Calculated properties

Within Boltzmann equation in the hybrid HSE06, Ti2VO5 in C2/c (remark: without scattering by spins, k-mesh untested) is found to have a ratio of the lattice thermal conductivity in HSE06 at 300 K in the best direction to that in the worst of 1.23, a lattice thermal conductivity in HSE06 at 300 K in the worst direction of 8.17 W/(m K) and a mean lattice thermal conductivity at 300 K by the Boltzmann equation in HSE06 of 8.99 W/(m K). Within Boltzmann equation in the hybrid HSE06, V2Si2O7 in P-1 (remark: without scattering by spins) is found to have a ratio of the lattice thermal conductivity in HSE06 at 300 K in the best direction to that in the worst of 1.05, a lattice thermal conductivity in HSE06 at 300 K in the worst direction of 6.20 W/(m K) and a mean lattice thermal conductivity at 300 K by the Boltzmann equation in HSE06 of 6.37 W/(m K). Within Boltzmann equation in the hybrid HSE06, h-MnInO3 in P63cm (remark: without scattering by spins) is found to have a ratio of the lattice thermal conductivity in HSE06 at 300 K in the best direction to that in the worst of 1.44, a lattice thermal conductivity in HSE06 at 300 K in the worst direction of 4.55 W/(m K) and a mean lattice thermal conductivity at 300 K by the Boltzmann equation in HSE06 of 5.22 W/(m K). Within Boltzmann equation in the hybrid HSE06, V2O3F3 in P1 (remark: without scattering by spins) is found to have a ratio of the lattice thermal conductivity in HSE06 at 300 K in the best direction to that in the worst of 1.52, a lattice thermal conductivity in HSE06 at 300 K in the worst direction of 3.67 W/(m K) and a mean lattice thermal conductivity at 300 K by the Boltzmann equation in HSE06 of 4.72 W/(m K). V4O7 in P-1 was studied in Boltzmann equation in the hybrid HSE06 (remark: without scattering by spins), where its ratio of the lattice thermal conductivity in HSE06 at 300 K in the best direction to that in the worst equals 1.34, its lattice thermal conductivity in HSE06 at 300 K in the worst direction equals 10.34 W/(m K) and its mean lattice thermal conductivity at 300 K by the Boltzmann equation in HSE06 equals 12.06 W/(m K). CuMnO2 in C2/m was studied in Boltzmann equation in the hybrid HSE06 (remark: without scattering by spins), where its ratio of the lattice thermal conductivity in HSE06 at 300 K in the best direction to that in the worst equals 3.43, its lattice thermal conductivity in HSE06 at 300 K in the worst direction equals 9.65 W/(m K) and its mean lattice thermal conductivity at 300 K by the Boltzmann equation in HSE06 equals 24.74 W/(m K). Within Boltzmann equation in the hybrid HSE06, CuV2O6 in P-1 (remark: without scattering by spins) is found to have a ratio of the lattice thermal conductivity in HSE06 at 300 K in the best direction to that in the worst of 2.48, a lattice thermal conductivity in HSE06 at 300 K in the worst direction of 2.33 W/(m K) and a mean lattice thermal conductivity at 300 K by the Boltzmann equation in HSE06 of 4.12 W/(m K). Within Boltzmann equation in the hybrid HSE06, schafarzikite-type NiSb2O4 (remark: without scattering by spins) is found to have a ratio of the lattice thermal conductivity in HSE06 at 300 K in the best direction to that in the worst of 1.59, a lattice thermal conductivity in HSE06 at 300 K in the worst direction of 2.59 W/(m K) and a mean lattice thermal conductivity at 300 K by the Boltzmann equation in HSE06 of 3.10 W/(m K). MnAsO4 in P21/c was studied in Boltzmann equation in the hybrid HSE06 (remark: without scattering by spins), where its ratio of the lattice thermal conductivity in HSE06 at 300 K in the best direction to that in the worst equals 2.26, its lattice thermal conductivity in HSE06 at 300 K in the worst direction equals 1.84 W/(m K) and its mean lattice thermal conductivity at 300 K by the Boltzmann equation in HSE06 equals 3.02 W/(m K). Within Boltzmann equation in the hybrid HSE06, Cu2InSe3 in Cc (remark: without scattering by electrons; metallic, and in good metals electrons carry most of the heat; the lattice part leaves out scattering by electrons, so may be too high) is found to have a ratio of the lattice thermal conductivity in HSE06 at 300 K in the best direction to that in the worst of 1.09, a lattice thermal conductivity in HSE06 at 300 K in the worst direction of 5.81 W/(m K) and a mean lattice thermal conductivity at 300 K by the Boltzmann equation in HSE06 of 6.09 W/(m K). Within Boltzmann equation in the hybrid HSE06, ZnMnO3 in R-3 (remark: without scattering by spins) is found to have a ratio of the lattice thermal conductivity in HSE06 at 300 K in the best direction to that in the worst of 1.71, a lattice thermal conductivity in HSE06 at 300 K in the worst direction of 6.69 W/(m K) and a mean lattice thermal conductivity at 300 K by the Boltzmann equation in HSE06 of 9.87 W/(m K). aragonite-type EuCO3 was studied in Boltzmann equation in the hybrid HSE06 (remark: without scattering by spins), where its ratio of the lattice thermal conductivity in HSE06 at 300 K in the best direction to that in the worst equals 1.04, its lattice thermal conductivity in HSE06 at 300 K in the worst direction equals 1.93 W/(m K) and its mean lattice thermal conductivity at 300 K by the Boltzmann equation in HSE06 equals 1.98 W/(m K). 8H hexagonal BaMnO3 was studied in Boltzmann equation in the hybrid HSE06 (remark: without scattering by spins), where its ratio of the lattice thermal conductivity in HSE06 at 300 K in the best direction to that in the worst equals 1.31, its lattice thermal conductivity in HSE06 at 300 K in the worst direction equals 3.36 W/(m K) and its mean lattice thermal conductivity at 300 K by the Boltzmann equation in HSE06 equals 3.70 W/(m K). Within Boltzmann equation in the hybrid HSE06, Li2MnV(PO4)2F2 in P-1 (remark: without scattering by spins) is found to have a ratio of the lattice thermal conductivity in HSE06 at 300 K in the best direction to that in the worst of 1.88, a lattice thermal conductivity in HSE06 at 300 K in the worst direction of 1.90 W/(m K) and a mean lattice thermal conductivity at 300 K by the Boltzmann equation in HSE06 of 2.65 W/(m K). Within Boltzmann equation in the hybrid HSE06, GeV3O9 in Cc (remark: without scattering by spins) is found to have a ratio of the lattice thermal conductivity in HSE06 at 300 K in the best direction to that in the worst of 1.3, a lattice thermal conductivity in HSE06 at 300 K in the worst direction of 1.84 W/(m K) and a mean lattice thermal conductivity at 300 K by the Boltzmann equation in HSE06 of 2.06 W/(m K). wolframite-type NiMoO4 in P2/c was studied in Boltzmann equation in the hybrid HSE06 (remark: without scattering by spins), where its ratio of the lattice thermal conductivity in HSE06 at 300 K in the best direction to that in the worst equals 2.18, its lattice thermal conductivity in HSE06 at 300 K in the worst direction equals 4.43 W/(m K) and its mean lattice thermal conductivity at 300 K by the Boltzmann equation in HSE06 equals 6.72 W/(m K).